DFT-PBEsol predicts that BeCN2 (space group I-42d) (+1.5% biaxial strain in the (001) plane) has a harmonic average of the effective mass of holes over crystal directions of 1.746 m₀, a strain energy of 1.250 meV atom⁻¹ and an avg. in-plane stress (+ = tension) of 1.632 GPa. DFT-PBEsol gives Mn₂Pd₄InAs (space group R-3m, No. 166) (with the lattice vectors of Mn₂Pd₄InSb) a net spin moment of 1.07 Bohr magnetons per atom. DFT-HSE06 gives NaLiTlPO₄ (space group I-4, No. 82) a calculated smallest direct gap of 4.813 eV. evGW0@r2SCAN gives ordered NaBr₀.₅I₀.₅ (space group Imma, No. 74) a calculated smallest direct gap of 6.300 eV.